- Pb7 S1 Te6 in C2/m, (001) biaxial strain, ε = +0.5%: r2SCAN theoretical E_g 1.0 eV
- KZnN3O6 in R3, on the lattice of KCdN3O6: CAM-B3LYP theoretical E_g 7.7 eV
- Au1 Hf1 Mn1 Rh1 in F-43m: PBEsol theoretical E_g 0.0 eV
- Al2 As2 In3 Sb3 in Cm: vdW-DF-C09 (remark: doubtful: the gap is so narrow that the bands may be crossed or inverted) theoretical E_g 0.1 eV
- monoclinic W18O49, (001) biaxial strain, ε = -0.75%: HSE06 theoretical E_g 0.0 eV
- C8H21NO4Se in P-1: HISS+SOC theoretical E_g 6.9 eV
- C4H8N2O4 in C2/m, at 2 GPa: HSE06+D3 theoretical E_g 4.4 eV
- C2H4O2 in Pna21: DD-RSH-CAM theoretical E_g 10.7 eV